(11-20)-oriented trigonal CSi3 surface (P3m1), 5.0 Å thick film
functional: PBEsol
DOS within ~0.2 eV of EF: 0.432 states/eV per atom

SrCuSb (P63/mmc)
functional: PBEsol
remark: doubtful
DOS within ~0.2 eV of EF: 0.089 states/eV per atom

(001)-oriented orthorhombic CuS surface, 21.9 Å thick film
functional: PBE
DOS within ~0.2 eV of EF: 0.255 states/eV per atom

(100)-oriented D022 Al3Ti surface, 3.8 Å thick film
functional: PBEsol
DOS within ~0.2 eV of EF: 1.083 states/eV per atom

orthorhombic ordered W0.5Mo0.5Te2 (Pmn21), two-dimensional structure, thickness of 3 layers
functional: optB86b-vdW
DOS within ~0.2 eV of EF: 0.256 states/eV per atom

(111)-oriented cubic MgLa3 surface (Pm-3m), 14.5 Å thick film
functional: PBE
remark: doubtful
DOS within ~0.2 eV of EF: 1.418 states/eV per atom

(110)-oriented orthorhombic CuNiO4 surface (Imma), 7.9 Å thick film
functional: PBEsol
DOS within ~0.2 eV of EF: 0.557 states/eV per atom
spin polarization around the Fermi energy: -8.41 %
maximum atom-resolved spin moment: 0.240 μ_B

(111)-oriented cubic Mn surface (Fm-3m), 6.1 Å thick film
functional: RPBE
remark: doubtful
DOS within ~0.2 eV of EF: 1.666 states/eV per atom

(100)-oriented orthorhombic InPd2As surface (Pmn21), 7.1 Å thick film
functional: WC
DOS within ~0.2 eV of EF: 0.439 states/eV per atom

Pt2GeSi (Pmc21), (110) surface, 9.3 Å film
functional: r2SCAN
DOS within ~0.2 eV of EF: 0.251 states/eV per atom

(010)-oriented orthorhombic ordered NbW0.5Mo0.5 surface (Cmmm), 9.1 Å thick film
functional: PBE
DOS within ~0.2 eV of EF: 0.917 states/eV per atom

orthorhombic Mo2W (Fmmm)
functional: PBEsol
DOS within ~0.2 eV of EF: 0.582 states/eV per atom
average Fermi velocity: 7.371 10⁵ m/s

(11-20)-oriented hexagonal BaSi2 surface (P6/mmm), 8.2 Å thick film
functional: PW91
DOS within ~0.2 eV of EF: 0.304 states/eV per atom

Ga2Al3 (C2/m)
functional: PBE
DOS within ~0.2 eV of EF: 0.405 states/eV per atom

1T-PtSe2, two-dimensional structure, thickness of 3 layers
functional: LDA
remark: doubtful
DOS within ~0.2 eV of EF: 0.189 states/eV per atom

(10-10)-oriented trigonal Sn6CuAu5 surface (P-3m1), 3.7 Å thick film
functional: PBEsol
DOS within ~0.2 eV of EF: 0.595 states/eV per atom

C54 TiSi2 (Fddd), (001) surface, 4.3 Å film
functional: r2SCAN
DOS within ~0.2 eV of EF: 0.714 states/eV per atom

(111)-oriented cubic Fe surface (Fm-3m), 11.8 Å thick film
functional: PBE
remark: doubtful
DOS within ~0.2 eV of EF: 2.092 states/eV per atom

(100)-oriented monoclinic NiCoGeSi surface (P21), 13.5 Å thick film
functional: revPBE
DOS within ~0.2 eV of EF: 0.529 states/eV per atom

(110)-oriented tetragonal PbYPS surface (P4/mmm), 11.5 Å thick film
functional: optB88-vdW
remark: doubtful
DOS within ~0.2 eV of EF: 0.092 states/eV per atom

(010)-oriented monoclinic SnCuAg2 surface (P21/m), 4.6 Å thick film
functional: rev-vdW-DF2
DOS within ~0.2 eV of EF: 0.516 states/eV per atom

(010)-oriented orthorhombic WNbSi4 surface (Cmmm), 8.0 Å thick film
functional: r2SCAN+rVV10
DOS within ~0.2 eV of EF: 0.382 states/eV per atom

(10-10)-oriented rhombohedral MnNb surface (R-3m), 6.0 Å thick film
functional: LDA
remark: doubtful
DOS within ~0.2 eV of EF: 1.282 states/eV per atom

tetragonal NbTa2C3 (I4/mmm)
functional: LDA
DOS within ~0.2 eV of EF: 0.288 states/eV per atom

YMoSe3 (P3m1)
functional: LDA
DOS within ~0.2 eV of EF: 0.639 states/eV per atom
spin polarization around the Fermi energy: -3.01 %
maximum atom-resolved spin moment: 0.809 μ_B

(110)-oriented CsCl-type RuHf surface, 9.1 Å thick film
functional: LDA
DOS within ~0.2 eV of EF: 0.618 states/eV per atom

FeCo, film, in (001) orientation,, thickness ≈ 8 Å, indexed as {110} in the underlying cubic cell
functional: PBEsol
DOS within ~0.2 eV of EF: 1.386 states/eV per atom
spin polarization around the Fermi energy: -72.61 %
maximum atom-resolved spin moment: 2.578 μ_B

TiVSi4 (Amm2)
functional: PBEsol
DOS within ~0.2 eV of EF: 0.489 states/eV per atom

tetragonal NiCoHfSi2 (I-4m2)
functional: RPBE
DOS within ~0.2 eV of EF: 0.651 states/eV per atom
spin polarization around the Fermi energy: 2.61 %
maximum atom-resolved spin moment: 0.398 μ_B

HfNbCN (R3m)
functional: PBEsol
DOS within ~0.2 eV of EF: 0.333 states/eV per atom
average Fermi velocity: 6.688 10⁵ m/s

(11-20)-oriented rhombohedral RhRu surface (R-3m), 5.4 Å thick film
functional: PBE
DOS within ~0.2 eV of EF: 1.601 states/eV per atom

(110)-oriented body-centered cubic K surface, 11.2 Å thick film
functional: WC
DOS within ~0.2 eV of EF: 0.883 states/eV per atom